Calculated properties

PBE0-D3(BJ) predicts that the gas-phase reaction ZrCl3Br → ZrCl3 + Br has a length of the Zr-Br bond to the dissociating ligand before dissociation of 2.466 angstrom, a total Wiberg-Mayer bond order to the dissociating ligand of 1.10, an inverse compliance constant of the breaking bond of 212 N/m, a Σq_Bader over the atoms of the leaving ligand, reactant state of -0.55 e and an electronic dissociation energy to unrelaxed fragments of 447 kJ/mol.